At the RPBE+D4 level, the Mo(110)/double-layer graphene coincidence interface containing Re (one solute in every 1.12 nm², 16:22 surface cells coincident, 6.2° twist, graphene lattice strained by -0.1% and -2.6%) (remark: the same calculation in r2SCAN missed its lab check; an idealized interface, with no sites tried inside the graphene; its dispersion energy is unsure; its electronic state is unsure) shows a Rice-Wang change in the work of separation per solute atom (negative if embrittling) (solute on the Mo fracture surface) of 0.09 eV.
According to HSE06 (partly with r²SCAN force constants) + T-matrix and Boltzmann transport, the Ta interstitial (Ta(i)) in zinc blende AsGa (+2 charge state with 3 unpaired e⁻, excluding scattering by free carriers) (remark: the same calculation in r2SCAN missed its lab check on dopants that give free carriers; the defect's scattering is probably a little low; leaves out scattering by the defect's spin or reorientation) has a threshold defect concentration (lowering the lattice thermal conductivity at 300 K by 10%) of 7.1e+18 cm⁻³ and a threshold defect concentration (lowering the lattice thermal conductivity at 300 K by 50%) of 9.4e+19 cm⁻³.
According to harmonic transition-state theory on RPBE//rev-vdW-DF2, the reaction Hf(CH3O)(MeCp)2(CH3)* → Hf(CH3O)(MeCp)2(CH2)* + H* on Si-terminated HfSi(210) (axes b < c < a) (remark: the reactant is unbound in this method, so this means little) has a log10 of the forward rate constant in s⁻¹ (200 °C) of -1.9, a log10 of the forward rate constant in s⁻¹ (300 °C) of 0.8 and a log10 of the forward rate constant in s⁻¹ (400 °C) of 2.7.
According to ωB97M-V with measured sublimation enthalpies and rev-vdW-DF2's formation energy of the solid, the reaction Sc(Me-amd)Cp2(g) + 1/2 Si2H6(g) → ScSi(s) + 5/2 CpH(g) + 3/2 HCN(g) + 11/4 H2(g) + 1/4 N2(g) (Me-amd: N,N'-dimethylacetamidinate) (remark: this method missed its lab check) has a reaction enthalpy at 298 K of 5.09 eV.
According to a mean-field microkinetic model on optB88-vdW//rev-vdW-DF2 (worse than guessing on published processes), thermal ALD of RhSi on Si-terminated MnP-type RhSi(011) (axes b < a < c) from Rh(CH2CHCH2)3, then SiH2I2 (doses: 10 Pa for 2 s then 100 Pa for 10 s, with 5 s purges) (remark: this model missed its lab check; growth from the precursor alone may be false; the precursor already loosens a ligand as it lands; the model has no sink for the precursor's carbon, so any that stays limits growth; the window has gaps; a dose's limit may be the assumed depth at some temperatures) has a lowest temperature of the ALD window (scanned from 50 to 400 °C) of 50 °C.
At the LC-ωPBE-D3(BJ)/SMD//B3LYP-D4 with no outer waters level, the aqueous conversion of [Mg(NO3)(OH)(H2O)4] (octahedral, singlet, ligand bound by 1 O) to [Mg(NO3)(OH)(H2O)3] (trigonal bipyramidal, singlet, ligand bound by 1 O) (balanced by liquid water; ligand, in any protonation state: nitrate) (remark: not checked against measurements) shows a standard Gibbs energy change at 25 °C of 6.7 kJ/mol.
At the HISS level, O on N's site near the interface of Al2O3 on Al0.25Ga0.75N(0001) (3.6 Å into the Al0.25Ga0.75N from interface 1, the Ga face, (0001), of Al0.25Ga0.75N against Al2O3) (remark: one site in one model; the same calculation in HSE06 missed its lab check) shows a transition level above valence band of Al0.25Ga0.75N (+1/-1) of 4.30 eV.
At the optB88-vdW//rev-vdW-DF2 level, C2H6(a) → C2H5(a) + H(a) on the Rh(100) facet (remark: the same calculation in rev-vdW-DF2 missed its lab check) shows an activation barrier from the adsorbed reactant of 0.53 eV and an energy of the transition state relative to the gas-phase reactant of 0.16 eV.
According to HISS, a C–C defect pair (C(Si)–C(Si)) in β-N4Si3 (P63/m, No. 176) (M_tot = 0 μ_B at q = -2, M_tot = 1 μ_B at q = -3, metastable state at q = -2) (remark: it has rearranged away from the named sites; one charge is never the lowest (negative U); such values missed their lab check) has a vertical emission energy if radiative (electron capture at charge -2) of 0.48 eV, a vertical photoionization energy (electron release from charge -3) of 4.42 eV, a vertical emission energy if radiative (hole capture at charge -3) of 2.21 eV and a vertical photoionization energy (hole release from charge -2) of 6.15 eV.
According to r²SCAN molecular dynamics, the recoil ejection of Ti from the surface of bare rutile TiO2(110) (single trajectory, Ti bonded to 5 O atoms of the slab and 1.44 Å lower than the highest atom, given 27.24 eV of kinetic energy along the outward normal, 1.15 nm² supercell, T = 0 K) has a kinetic energy of the Ti along the normal (at 47.13 fs) of 5.64 eV, a kinetic energy of the Ti along the normal (at 57.1 fs) of 4.37 eV, a kinetic energy of the Ti along the normal (at 70.62 fs) of 3.51 eV and a kinetic energy of the Ti along the normal (at 85.46 fs) of 3.02 eV.
According to harmonic transition-state theory on r²SCAN+rVV10//rev-vdW-DF2, the reaction cyclo[CH(SiI)CHCHCHCH]* → cyclo[CH(Si)CHCHCHCH]* + I* on Si-terminated ZrSi2(021) (axes c < a < b) (remark: the same calculation in rev-vdW-DF2 missed its lab check on barriers) has a log10 of the forward rate constant in s⁻¹ (200 °C) of 10.1, a log10 of the forward rate constant in s⁻¹ (300 °C) of 10.9, a log10 of the forward rate constant in s⁻¹ (400 °C) of 11.4 and a log10 of the backward rate constant in s⁻¹ (300 °C, per site at unit coverages) of 1.3.
According to ωB97M-V/C-PCM//B3LYP-D4, HBr-mediated In–Sb bond scission in the InSb model cluster In(OH)2(H2O)-SbH2 in water (3 additional H2O treated explicitly, pre-associated etchant at 1 mol dm⁻³, initial addition of the new group to the metal as an alternative to the lowest route found) (remark: this method missed its lab check; the metal has fewer neighbors than in many solids, so may react far more easily than its film; the metal may hold too few waters; ωB97M-V's barriers on metals are below measured ones) has a Gibbs energy barrier at 25 °C (largest rise from the reactants or any minimum reached first) of 171.1 kJ/mol.
At the r²SCAN on r²SCAN+rVV10 geometries level, a surface N atom (bonded to 5 Ta, and to Si of the adsorbate; 0.5 Å below the adsorbate-free surface's top heavy atom) beside intact adsorbed trisilylamine on bare cubic TaN(100), distorted (coverage 0.65 per nm²) (remark: the thin slab distorts; the surface is metastable, as it has a lower form; at best metastable, as a reacted form is lower; a bond of the surface opens) shows a Bader charge of N (ground state) of -1.99 e and a Bader charge of N (with the core hole, counting its charge) of -1.60 e.
At the r2SCAN level, a Zn atom (neighbours O at 1.91, 1.96 and 2.13 Å; H at 1.79 Å; nearest metal Zn at 2.67 Å; 1.79 Å from the defect) at an O vacancy holding one H (charge -1; as H on metal; the missing O was bonded to 1 In and 3 Zn; nearest metals Zn at 1.8 Å, Zn at 2.0 Å, Zn at 2.2 Å, In at 2.7 Å and Zn at 3.0 Å) in amorphous In-Zn oxide (In:Zn = 1:5) (remark: not checked against measurements; a learned potential made the glass; it may ionize in a larger cell; metals trap two of the electrons, and in HSE06 such forms are almost never as stable as charge +1; includes a lasting rearrangement of the glass; without the cell's charged background, about 0.2 eV higher per unit of positive charge; with the core hole its sign may differ) shows an initial-state Zn 1s binding-energy shift (relative to its element's mean in the defect-free film) of 0.70 eV and an initial-state Zn 1s binding-energy shift (relative to the same atom without the defect) of 0.62 eV.
According to harmonic transition-state theory on RPBE//rev-vdW-DF2, Br transfer from adsorbed SiBr3Cl to the Mo/Si-terminated tetragonal MoSi2(110) surface to give SiBr2Cl* and Br* (remark: the barrier may be too low, as DFT didn't follow the whole path) has a log10 of the forward rate constant in s⁻¹ (200 °C) of 10.3, a log10 of the forward rate constant in s⁻¹ (300 °C) of 10.7, a log10 of the forward rate constant in s⁻¹ (400 °C) of 11.0, a log10 of the backward rate constant in s⁻¹ (300 °C, per site at unit coverages) of 5.0 and a log10 of the reaction probability per collision from the gas (300 °C) of 0.0.
According to PBE0-D3(BJ)/SMD//B3LYP-D4 with no outer waters, the reaction [Bi(NO3)(H2O)7]²⁺ + NO3⁻ ⇌ [Bi(NO3)2(H2O)4]⁺ + 3 H2O in aqueous solution (ligand, in any protonation state: nitrate) (remark: the same calculation in ωB97M-V/SMD missed its lab check; the method's mean absolute error on like measurements is 10.0 log units) has a log10 of the binding constant at 25 °C of 2.6.
According to HSE06 ΔSCF on r²SCAN geometries, an O atom (of a hydroxyl; neighbours Ga at 1.92 Å (which has 5 O), Zn at 2.00 Å (4 O), In at 2.35 Å (6 O); H at 1.008 Å; 1.01 Å from the defect) at interstitial H (charge +1; as a hydroxyl; nearest metals Zn at 2.4 Å, Ga at 2.4 Å, Zn at 2.6 Å, In at 2.7 Å and Ga at 2.8 Å) in a-InGaZnO (In:Ga:Zn = 1:1:4) (remark: a learned potential made the glass; includes a lasting rearrangement of the glass; without the cell's charged background, about 0.2 eV higher per unit of positive charge) has a core-level O 1s binding-energy shift (relative to its element's mean in the defect-free film) of 2.17 eV.
At the r²SCAN molecular dynamics level, one impact of a neutral 50 eV Ar atom on SiO2 α-quartz (0001) surface with 9.7 geminal SiOH per square nanometre after addition of 5.6 HF per square nanometre (along the surface normal, aiming point 0.1 Å from the uppermost Si atom, trajectory missing O 3.1 Å above the top by 0.63 Å and H 2.6 Å above the top by 0.63 Å, 0 K slab, depth d > 0 below the host's highest atom, d < 0 above it) (remark: the total energy wasn't well conserved; one trajectory, not a mean) shows a kinetic energy of the slab (at 0.8 fs) of 0.00 eV, a kinetic energy of the slab (at 5 fs) of 0.00 eV, a kinetic energy of the slab (at 9.2 fs) of 0.04 eV, a kinetic energy of the slab (at 13.5 fs) of 1.69 eV, a kinetic energy of the slab (at 16.1 fs) of 7.36 eV and a kinetic energy of the slab (at 19.1 fs) of 16.93 eV.
According to HSE06 at r²SCAN's lattice, a Si–C defect pair (Si(C)–C(Si)) in 4H-CSi (4H polytype, charge +1, Cs symmetry, local vibrational mode: the highest of 5) (remark: may lie within the host's longitudinal optical band) has a harmonic wavenumber (96-site cell, one k-point) of 981 cm-1.
At the HSE06 ΔSCF on r²SCAN geometries level, a Zn atom (neighbours O at 1.97, 2.00 and 2.00 Å; H at 1.57 Å; nearest metal Ga at 2.70 Å; 1.57 Å from the defect) at an O vacancy holding one H (charge -1; as H on metal; the missing O was bonded to 1 Ga and 3 Zn; nearest metals Zn at 1.7 Å, Ga at 1.7 Å, Zn at 1.8 Å, Zn at 2.1 Å and Zn at 3.7 Å) in a-GaZnO (Ga:Zn = 1:1) (remark: not checked against measurements; a learned potential made the glass; it may ionize in a larger cell; metals trap two of the electrons; without the cell's charged background, about 0.2 eV higher per unit of positive charge) shows a core-level Zn 2p binding-energy shift (relative to its element's mean in the defect-free film) of -0.20 eV.
At the PBEsol on r²SCAN geometries level, Fe diffusion via vacancies in Mo3Si (Pm-3n, No. 223) (substitutional on the Mo site, paired with a Mo vacancy, chemical potentials limited by the elemental phases or spontaneous vacancy formation, competing compounds neglected) (remark: the same calculation in r2SCAN missed its lab check; an upper bound; diffusion in real samples may be far faster) shows an activation energy of diffusion with equilibrium vacancies (Mo-rich) of 4.45 eV and an activation energy of diffusion with equilibrium vacancies (Si-rich) of 3.96 eV.
According to HSE06, an In–F defect pair (In(Sn)–F(O)) in cassiterite (O2Sn) (charge +1, spin 1/2, about Cs symmetry, nucleus: In with 5 O at 2.06 to 2.29 Å and 1 F at 2.32 Å, part of the defect, 2.29 Å from the atom with the most spin) (remark: the isotropic part lacks core polarization) has a principal ¹¹⁵In hyperfine value (smallest in size) of -48.7 MHz, a principal ¹¹⁵In hyperfine value (middle in size) of -50.8 MHz and a principal ¹¹⁵In hyperfine value (largest in size) of -55.5 MHz.
According to r2SCAN, a Zn atom (bonded to 4 O; 2.75 Å from the defect) at an O vacancy holding two H (charge +2; as one H on metal and a hydroxyl; the missing O was bonded to 1 In and 3 Zn; nearest metals Zn at 1.7 Å, In at 1.9 Å, Zn at 2.2 Å, Zn at 2.7 Å and In at 3.3 Å) in a-InZnO (In:Zn = 1:2) (remark: not checked against measurements; a learned potential made the glass; without the cell's charged background, about 0.2 eV higher per unit of positive charge; with the core hole its sign may differ) has an initial-state Zn 1s binding-energy shift (relative to its element's mean in the defect-free film) of 0.13 eV and an initial-state Zn 1s binding-energy shift (relative to the same atom without the defect) of 0.11 eV.
According to RPBE//r²SCAN+rVV10, the reaction Ni(CO)4 → Ni(CO)3* + CO* (dissociative adsorption) on clean (110) surface of Ta (1.23 nm² surface cell) (remark: not checked against measurements) has an adsorption energy before reaction (negative if bound) of -4.08 eV, a reaction energy (from the separated reactants to the product) of -3.94 eV and a reaction energy (from the separated reactants to the product, at the best site found) of -5.05 eV.
At the r²SCAN with HSE06 band edges + a polaron self-interaction correction level, Pd on Pb's site in tetragonal PbTiO3 (P4mm) (remark: less sure for a partly filled d or f shell; the host's gap is unsure) shows a transition level above valence band (+1/0) of 0.36 eV and a transition level below conduction band (+1/0) of 2.69 eV.
At the HISS level, As at the O position (As(O)) in bixbyite In2O3 (Ia-3, No. 206) (M_tot = 0 μ_B at q = +3, M_tot = 1 μ_B at q = +2, metastable state at q = +3) (remark: it has rearranged away from the named sites; a lower electronic state was found; one charge is never the lowest (negative U); the host also self-traps holes; such values missed their lab check) shows a vertical emission energy if radiative (hole capture at charge +2) of 0.10 eV.
According to rev-vdW-DF2, an ordered monolayer of the thiol C6HF5S (R-SH → RS* + ½ H2, R = pentafluorophenyl) on bare Ru(0001) (3.97 molecules per nm², 2 per cell) has a mean number of bonds to the surface of 3 per molecule and a mean bond length from the molecule's S to the surface's Ru of 2.33 Å.
At the r²SCAN+rVV10 level, bare TiN(100) following iodine adsorption, 1.4 × 10¹⁴ cm⁻² I added (0.71 nm² surface cell) shows a mean Bader charge before the modification (surface Ti bonded to 1 I of the added atoms) of 1.84 e, a mean Bader charge after the modification (surface Ti bonded to 1 I of the added atoms) of 1.90 e, a mean length of the intact back bonds to N before the modification (surface Ti bonded to 1 I of the added atoms) of 2.092 Å and a mean length of the intact back bonds to N after the modification (surface Ti bonded to 1 I of the added atoms) of 2.133 Å.
At the r2SCAN level, a Ga atom (bonded to 4 O; to 5 O without the defect; 2.54 Å from the defect) at interstitial H (charge -1; as a hydroxyl; nearest metals Ga at 2.4 Å, Ga at 2.5 Å, Ga at 2.6 Å, Ga at 3.1 Å and Ga at 3.2 Å) in a-GaZnO (Ga:Zn = 5:1) (remark: not checked against measurements; a learned potential made the glass; metals trap two of the electrons; includes a lasting rearrangement of the glass; without the cell's charged background, about 0.2 eV higher per unit of positive charge; with the core hole its sign may differ) shows an initial-state Ga 1s binding-energy shift (relative to its element's mean in the defect-free film) of 0.35 eV and an initial-state Ga 1s binding-energy shift (relative to the same atom without the defect) of 0.23 eV.
At the LAK ΔSCF on r²SCAN geometries level, an O atom (neighbours Zn at 1.92 Å (which has 4 O), Zn at 2.00 Å (5 O), In at 2.09 Å (5 O), Zn at 2.16 Å (6 O)) in a-InZnO (In:Zn = 1:1) (defect-free quenched configuration #6) (remark: not checked against measurements; a learned potential made the glass) shows a core-level O 1s binding-energy shift (relative to its element's mean in the defect-free film) of -0.21 eV.
According to rev-vdW-DF2, an ordered monolayer of the thiol C18H38S (R-SH → RS* + ½ H2, R = octadecyl) on (0001) face of bare rhenium (remark: not checked against measurements; a small difference, which magnifies errors) has a reaction energy per added molecule (on going from 3.81 to 4.36 per nm², negative if favourable) of -3.6 eV and a reaction energy per added molecule (on going from 4.36 to 5.08 per nm², negative if favourable) of -1.7 eV.
According to r2SCAN, the Os interstitial (Os(i)) in Pd2Si (P-62m, No. 189) (remark: not checked against measurements; it pushes an atom of Pd off its site) has a solution energy (against bulk Os) of 1.66 eV.